DFT results

[the Bethe-Salpeter equation (on r²SCAN's bands, from HSE06's gap)] ilmenite-type ZnTiO3 (R-3), gap: HSE06: excitation energy of the lowest bright exciton (using the HSE06 band gap) = 4.36 eV